First-principles data

Calculations on Cr3Rh4Ir (I4/mmm) with r²SCAN yield an elastic stiffness constant C<sub>11</sub> of 344 GPa, an elastic stiffness constant C<sub>12</sub> of 149 GPa, an elastic stiffness constant C<sub>13</sub> of 151 GPa, an elastic stiffness constant C<sub>33</sub> of 354 GPa, an elastic stiffness constant C<sub>44</sub> of 181 GPa and an elastic stiffness constant C<sub>66</sub> of 184 GPa.